DFT results

Crystal, Symmetry, observed, Method, Result
TaMoTe2, P-6, -, r2SCAN+rVV10, density 7.96 g/cm³; energy above competing phases 118 meV/atom; cohesive energy 5.06 eV/atom; states at Fermi level 0.59 per eV per atom
MoO3·H2O, "P2_1, No. 4", H2MoO4 (phase not stated): density 3.112 g/cm³, PBEsol, density 3.65 g/cm³
Ca6SnN2Se, "P4/mmm, No. 123", -, r2SCAN, density 3.45 g/cm³; energy above competing phases 7 meV/atom; cohesive energy 4.03 eV/atom
Ni3N, P6322, "Ni3N (hexagonal, P6322): density 7.66 g/cm³", r2SCAN, density 8.22 g/cm³; energy above competing phases 31 meV/atom; cohesive energy 4.66 eV/atom; states at Fermi level 0.53 per eV per atom
AgBr, "R-3m, No. 166", "AgBr (rock-salt, Fm-3m): density 6.473 g/cm³", vdW-DF-cx, density 5.88 g/cm³
NaRe3O9, "P4/mmm, No. 123", -, r2SCAN, density 7.45 g/cm³; energy above competing phases 17 meV/atom; cohesive energy 5.61 eV/atom; states at Fermi level 0.24 per eV per atom
Li2SrSnS4, "I-42m, No. 121", "density 3.296 g/cm³ (tetragonal, calculated from X-ray cell)", r2SCAN+rVV10, density 3.28 g/cm³; cohesive energy 4.06 eV/atom
Ba5Zr3Ti2O15, "R-3m, No. 166", -, r2SCAN, density 6.17 g/cm³; energy above competing phases 2 meV/atom; cohesive energy 6.69 eV/atom
Ba4N2ClF, "R-3m, No. 166", -, r2SCAN+rVV10, density 5.29 g/cm³; energy above competing phases 1 meV/atom; cohesive energy 4.43 eV/atom
SrAl2P2, "R-3m, No. 166", -, PBE, density 2.93 g/cm³; energy above competing phases 46 meV/atom; cohesive energy 3.82 eV/atom
LaCdZn, P-6m2, -, PBEsol, density 7.45 g/cm³; states at Fermi level 0.78 per eV per atom
Li10Hf2MoN8, P21, -, r2SCAN, density 5.08 g/cm³; energy above competing phases 52 meV/atom; cohesive energy 4.50 eV/atom